Computed values

hybrid DFT (HSE06) run on monoclinic Ca2GeS4 (space group No. 4), neutral Ca vacancy (V_Ca) (site 1 of 2), periodic cell with 28 atoms finished: theoretical largest Eg near the Fermi energy = 3.382 eV, theoretical HOMO-LUMO gap = 3.382 eV
DFT (r2SCAN) run on orthorhombic SrAu2Ga2 intermetallic (space group No. 67), Al replacing Ga (Al_Ga) (5-fold site), 1/12 substitution finished: electronic density of states near the Fermi level (within about 0.4 eV) = 0.397 states/eV per atom
hybrid DFT (HSE06) run on tetragonal ScTaAu8 intermetallic (space group No. 83) finished: S-wave velocity of the polycrystalline material = 1.670 km/s, Debye temperature (elastic) = 216.0 K
DFT (r2SCAN) run on triclinic K2Mg2CuAgSe4 (space group No. 2) finished: formation enthalpy = -1.07 eV/atom
DFT-PBEsol run on LiNbO3-type LiReO3, neutral antisite Li on the Re sublattice (Li_Re), periodic cell with 40 atoms finished: electronic density of states near the Fermi level (within about 0.4 eV) = 0.355 states/eV per atom
DFT-PBEsol run on In3GaNAs3 (space group Cm) finished: bulk modulus K = 68 GPa
MACE-MPA-0+D3(BJ) (machine-learned potential) run on monoclinic CdHg2STe2 (space group No. 5), neutral antisite Cd on the S sublattice (Cd_S), vs. pure elements, 24 atoms/cell finished: formation enthalpy = 0.95 eV
DFT-PBEsol run on tetragonal Hf4NbN4 (hafnium niobium nitride) (space group No. 87) finished: formation enthalpy = -1.65 eV/atom